At the r2SCAN level, Cu3Al in I4/mmm shows a resistivity times mean free path along worst axis of 7.56 ×10⁻¹⁶ Ω m².